Task: estimate the r²SCAN result for orthorhombic MoZrSi(001) (Pnma, No. 62) (16.3 Å film).
Answer: N(E) within ~0.2 eV of EF 0.542 states/eV per atom

Task: estimate the r²SCAN result for the (10-10) surface of Hf2NbC3 (P-3m1) (11.1 Å film).
Answer: N(E) within ~0.2 eV of EF 0.256 states/eV per atom

Task: estimate the rVV10 result for a 2D sheet of rhombohedral TiTe2 (R-3m, No. 166) (1 layer).
Answer: N(E) within ~0.2 eV of EF 0.502 states/eV per atom

Q: What does HISS give for tetragonal Ge2C(110) (I41/amd, No. 141) (3.7 Å film)?
A: The N(E) within ~0.2 eV of EF is 0.294 states/eV per atom.

Q: What does HSE06 give for a (001) slab of MnAsSe (about 8 Å thick (on the ordered crystal's own axes), with P for the outermost As)?
A: The N(E) within ~0.2 eV of EF is 0.193 states/eV per atom, the electron spin polarization in an energy window around EF is 64.77 % and the highest spin magnetic moment among all atomic sites is 3.772 μ_B.

Task: estimate the HISS result for tetragonal W4VSi3(101) (I4/mcm, No. 140) (10.7 Å film).
Answer: N(E) within ~0.2 eV of EF 0.459 states/eV per atom

Q: What does r2SCAN+D3(BJ)-ATM give for orthorhombic Sn2PtPd2(100) (Cmc21, No. 36) (4.3 Å film)?
A: The N(E) within ~0.2 eV of EF is 0.569 states/eV per atom.

Task: estimate the LDA result for tetragonal Ir2UGe2(100) (P4/nmm, No. 129) (4.1 Å film) (remark: not the ground state).
Answer: N(E) within ~0.2 eV of EF 1.602 states/eV per atom and electron spin polarization in an energy window around EF 62.50 %

Task: estimate the r2SCAN+rVV10 result for the (010) surface of HfTaNiSi2 (C2/m) (3.8 Å film).
Answer: N(E) within ~0.2 eV of EF 0.444 states/eV per atom

Q: What does rVV10 give for a 2D sheet of rhombohedral TaHf2Se6 (R-3, No. 148) (2 layers)?
A: The N(E) within ~0.2 eV of EF is 0.438 states/eV per atom.

Task: estimate the HSE06 result for the (001) surface of rock-salt GaTe (Fm-3m) (11.6 Å film).
Answer: N(E) within ~0.2 eV of EF 0.301 states/eV per atom

Q: What does r²SCAN give for a (100) slab of ordered W0.5Mo0.5 (about 8 Å thick, with Ru for the outermost Mo)?
A: The N(E) within ~0.2 eV of EF is 0.938 states/eV per atom.

Q: What does SCAN+rVV10 give for a (110) film of Au2Al (about 10 Å thick, with Hg for the outermost Au) (remark: doubtful)?
A: The N(E) within ~0.2 eV of EF is 0.254 states/eV per atom.

Q: What does r²SCAN give for Ba2Rh (P-3m1)?
A: The N(E) within ~0.2 eV of EF is 0.679 states/eV per atom and the Fermi velocity averaged over the Fermi surface is 4.358 10⁵ m/s.

Q: What does r2SCAN+D3(BJ) give for a 2D sheet of monoclinic Pt2TiTa2Se10 (Cm, No. 8) (1 layer)?
A: The N(E) within ~0.2 eV of EF is 0.282 states/eV per atom.

Q: What does LDA give for tetragonal WV(101) (P4/nmm, No. 129) (8.2 Å film)?
A: The N(E) within ~0.2 eV of EF is 0.903 states/eV per atom.